Calculated properties

Compound	Space group	System	Method	Remark	Result
bare W(110)	-	band of the umbrella of CH3 bonded to Si (one mode per cell) at the reacting site after the step SiMe3(NMe2) → SiMe3* + NMe2*, 1.1 nm² cell	rev-vdW-DF2	not checked against measurements; the product may have lower forms	IR band intensity per simulation cell (electric field along the surface normal) 0.8 km/mol
a single Rh adatom at an A step (with a square microfacet), with Sn in every second site of its edge, of Rh(111)	-	-	transition-state theory on RPBE with PBEsol's prefactor	the same calculation in r2SCAN+rVV10 missed its lab check on barriers; the added element's arrangement is assumed; the prefactor is assumed, and may be tenfold off	terrace site-to-site jump frequency per path at 25 °C 3.5e+10 s⁻¹; terrace site-to-site jump frequency per path at 100 °C 9.1e+10 s⁻¹
Ca2Pt2Cd	Immm, No. 71	-	DFT (r2SCAN)	not checked against measurements	Ca s contribution to the projected density of states at the Fermi level 29 %; Ca-p fraction of the projected DOS at the Fermi energy 5 %; percentage Ca d character of the projected density of states at the Fermi level 13 %; Pt s contribution to the projected density of states at the Fermi level 9 %; Pt-p fraction of the projected DOS at the Fermi energy 11 %; percentage Pt d character of the projected density of states at the Fermi level 18 %
first transition state in the aqueous cleavage of the Hf-O bond of Hf(OH)3-OHf(OH)3 (a cluster model of HfO2) by oxalic acid	-	3 further explicit waters, etchant at 1 mol/L, a path on which the metal first binds the new group; at this point: Hf-O forms	B3LYP-D4/C-PCM	-	imaginary frequency (absolute value) 67 cm⁻¹; internuclear distance of the nascent Hf–O bond 3.184 Å; angle between the forming bond and the leaving-group bond 71 °
Fe_2 cluster on the clean NiAl(110) surface	-	most stable cluster geometry obtained, surface reaction not included	RPBE	the same calculation in r2SCAN+rVV10 missed its lab check	per-atom dissociation energy of the supported cluster into isolated adatoms 0.06 eV; energy cost of splitting off one atom as an isolated adatom 0.12 eV; formation energy per metal atom (reference: bulk metal) 1.33 eV; average binding energy per atom of the supported cluster, free-atom reference (positive = bound) 2.94 eV
perovskite BaTiO3 with 1 Na for Ba and 1 Nb for Ti in 8 formula units	-	one quasi-random cell, stress-free, space group R3m, pseudocubic axes a ≤ b ≤ c, single domain at 0 K and fixed strain	r²SCAN+rVV10 with PBEsol's Born charges and ε∞	this method missed its lab check; the cell is polar, so this may be a frozen ferroelectric's response	differential permittivity along c averaged over fields from −1 to +1 MV/cm 71.5; change in c-axis polarization on applying 1 MV/cm along c with the stiffer polarity 5.12 μC/cm2; electrostatic energy density stored under a c-axis field of 1 MV/cm in the stiffer sense 2.26 J/cm³; field-induced polarization at 1 MV/cm along c (softer field polarity) 7.36 μC/cm2; energy storage density at 1 MV/cm in the softer direction along the c axis 3.90 J/cm³
Al(N(CH3)2)2Br(a) → Al(N(CH3)2)2(a) + Br(a) on Al-terminated D0_23-type ZrAl3(110)	-	-	optB88-vdW//rev-vdW-DF2	this method puts whole depositions too far uphill	surface reaction energy ΔE, each adsorbate in its own cell 0.06 eV
In interfacial diffusion along the coincidence boundary between Cu(111) and 3C-SiC(111) terminated by Si	-	13:9 supercell match, relative rotation 13.9°, with the strain (-1.4% and -1.4%) applied to SiC	RPBE	the same calculation in r2SCAN missed its lab check; an idealized interface	Em(In_Cu–V_Cu) along [-101] 0.74 eV; Em(In_Cu–V_Cu) along [1-21] 0.74 eV
ZrSiO4	I41/amd	La on Zr's site next to a vacancy of O, charge -2, spin 1/2, about Cs symmetry, nucleus: La with 7 O at 2.33 to 2.60 Å, part of the defect, 3.49 Å from the atom with the most spin	hybrid DFT (HSE06)	-	atomic spin population (Voronoi partitioning) 0.101 electrons; site-projected net spin of p character (PAW sphere) 0.002 electrons; Nd↑ − Nd↓ in the atom's PAW sphere 0.040 electrons; Nf↑ − Nf↓ in the atom's PAW sphere 0.023 electrons
the aqueous cleavage of the Si-Si bond of SiF3-SiH(SiH3)2 (a cluster model of silicon) by HF	-	3 further explicit waters, etchant at 1 mol/L, associative path	B3LYP-D4/C-PCM	this method missed its lab check; B3LYP-D4 and ωB97M-V disagree, so the saddle may be misplaced; a lower path may exist	Gibbs free energy increase at 25 °C between the two points that define the ωB97M-V barrier 117.6 kJ mol⁻¹
amorphous gallium-zinc oxide (1:5 Ga:Zn)	-	Zn atom (bonded to 4 O; to 3 O without the defect; 3.46 Å from the defect) at an O vacancy holding one H (charge +1; as H on metal; the missing O was bonded to 2 Ga and 1 Zn; nearest metals Ga at 1.9 Å, Ga at 2.0 Å, Zn at 2.6 Å, Zn at 3.0 Å and Zn at 3.4 Å)	HSE06 on r²SCAN geometries	such values missed their lab check; a learned potential made the glass; the sign means little, as η is near 1	electric quadrupole interaction constant C_Q(⁶⁷Zn) -38.6 MHz
a-In–Ga–Zn–O with cation ratio In:Ga:Zn = 2:1:3	-	O atom (bonded to 1 In, 1 Ga and 2 Zn; 3.21 Å from the defect) at an O vacancy (charge 0; the missing O was bonded to 2 In, 1 Ga and 1 Zn; nearest metals In at 2.3 Å, In at 2.4 Å, Zn at 2.5 Å, Ga at 3.0 Å and Zn at 3.2 Å)	HSE06 on r²SCAN geometries	such values missed their lab check; a learned potential made the glass	C_Q(¹⁷O) -3.43 MHz
Ir(111) surface with a (2×2) overlayer of O in fcc hollows at 0.25 ML coverage	-	band of the bend of CH bonded to two C and Ru (mixed with the C-C stretch of CH bonded to two C and Ru; the highest in wavenumber of 7 such; 3 modes per cell) at the reacting site after the step RuCp2 → C10H9Ru* + H* (RuCp2 dissociates at a C-H bond of a ring), 1.0 nm² per periodic cell	r²SCAN+rVV10	not checked against measurements; the product may have lower forms	IR band intensity per simulation cell (electric field along the surface normal) 2.5 km/mol
gas-phase dissociative ionization e⁻ + S(OiPr)2 → S(OiPr) + OiPr⁺ (rearranged) + 2 e⁻	-	-	B2GP-PLYP-D3(BJ)//ωB97X-D3(BJ)	not checked against measurements	thermochemical threshold at 0 K 8.31 eV
dissociation of adsorbed MoCl5 into adsorbed MoCl4 and Cl on Al-precovered Mo(110) (14.3 Al atoms per nm²)	-	slab cell with a surface area of 1.12 nm²	harmonic transition-state theory on r²SCAN+rVV10//rev-vdW-DF2	the same calculation in rev-vdW-DF2 missed its lab check on clean surfaces' barriers; it may split as it lands; may be too fast, as any rise to the separated fragments isn't counted	log10 k_fwd (s⁻¹) at 200 °C 12.1; log10 k_fwd (s⁻¹) at 300 °C 12.2; log10 k_fwd (s⁻¹) at 400 °C 12.3
Si2N2O	Cmc21, No. 36	Cr atom occupying a Si lattice site (Cr_Si), charge -2, spin 2, about C1 symmetry, nucleus: Si with 1 O at 1.58 Å and 3 N at 1.74 to 1.75 Å, 2.98 Å from the atom with the most spin	PBEsol on HSE06 geometries	-	atomic spin population (Voronoi partitioning) 0.022 electrons
underdense amorphous InGaZnO4 of density 5.24 g/cm³	-	O atom (bonded to 2 In, 1 Ga and 1 Zn; 2.73 Å from the defect) at an O vacancy with one H 3.1 Å away (charge -1; as H on metal; the missing O was bonded to 1 In, 2 Ga and 1 Zn; the metals nearest to the vacant site are Zn at 1.6 Å, In at 2.0 Å, Ga at 2.3 Å, In at 3.2 Å and Ga at 3.4 Å)	LAK on r²SCAN geometries	such values missed their lab check; a learned potential made the glass; it may ionize in a larger cell; metals trap two of the electrons, and in HSE06 such forms are almost never as stable as charge +1	C_Q(¹⁷O) 2.56 MHz
Si-I	-	Bi-F pair (Bi_Si–F_i), ground-state configuration in each charge state	DFT (r2SCAN)	-	Ω_rel at q = 0 23.5 Å³; slope of the defect formation energy versus biaxial strain in the (001) plane (tensile positive) for charge state 0 -180 meV/%; dE_f/dε for uniaxial stress ∥ [110] (ε > 0 in tension, q = 0, min. over orientations) -85 meV/%; highest slope of formation energy vs. tensile strain among defect orientations, uniaxial stress along [110], charge 0 -83 meV/%
dried amorphous SiO2, with strained, exposed Si and 1.4 free OH per nm²	-	reaction O-H* + WF6 → O-WF5* + HF (first ligand exchange), A_cell = 1.45 nm²	transition-state theory on HSE06-D3(BJ)//r²SCAN+rVV10 with a ωB97M-V cluster correction	r2SCAN+rVV10 missed its lab check on barriers; one patch of a glass that a learned potential made	log_10 r for barrier crossing from the gas phase (r in s⁻¹ per unoccupied site, p = 1 Torr, T = 100 °C) -3.7; log_10 r for barrier crossing from the gas phase (r in s⁻¹ per unoccupied site, p = 1 Torr, T = 200 °C) -2.8; log_10 r for barrier crossing from the gas phase (r in s⁻¹ per unoccupied site, p = 1 Torr, T = 300 °C) -2.1; log_10 r for barrier crossing from the gas phase (r in s⁻¹ per unoccupied site, p = 1 Torr, T = 400 °C) -1.7
zinc-doped AlP (F-43m) with a dopant concentration of 7.6×10²⁰ atoms/cm³ (3.12% of the aluminum replaced)	-	without spin-orbit coupling, periodic arrangement of neutral dopant atoms, undoped bulk r2SCAN cell dimensions	LAK on r²SCAN geometries	not checked against measurements	hole–dopant scattering potential (rms matrix element × cell volume) for states 0.57 Å⁻¹ apart and 0.15 eV from the band edge 70 eV Å³
Mn at the coincidence interface of Rh(111) with two sheets of graphene	-	solute coverage of one atom per 0.81 nm², surface unit cells matched 13:16, relative rotation 13.9°, -1.6% and -1.6% strain on graphene	rev-vdW-DF2	the same calculation in r2SCAN missed its lab check; an idealized interface, with no sites tried inside the graphene	Rice–Wang ΔW_sep per solute atom (solute on the graphene fracture surface, < 0 if embrittling) 4.42 eV
amorphous indium-zinc oxide (2:1 In:Zn)	-	O atom (bonded to 2 In and 2 Zn at 2.01 to 2.25 Å), quenched, defect-free, sample ID 5	DFT (r2SCAN)	such values missed their lab check; a learned potential made the glass	C_Q(¹⁷O) 1.31 MHz; ηQ 0.42
clean (0001) surface of ruthenium	-	band of the Ru-C stretch of C bonded to O and Ru (one mode per cell) at the reacting site after the step W(CO)6 → W(CO)5* + CO*, 1.0 nm² per periodic cell	rev-vdW-DF2	not checked against measurements; the product may have lower forms	IR band intensity per simulation cell (electric field along the surface normal) 0.2 km/mol
pseudomorphic Si0.75Ge0.25 on Si(001)	-	Si atom (bonded to 3 Si at 2.35 to 2.50 Å; 2.0 Å from the defect's centre; 7.6 Å into the Si0.75Ge0.25 from the other interface) at a Si vacancy (charge -1; spin moment 1 μB; 7.6 Å into the Si0.75Ge0.25 from the interface) in a stack	hybrid DFT (HSE06)	one small model of the interface	silicon partial atomic charge (IAO scheme, ground state) 0.00 e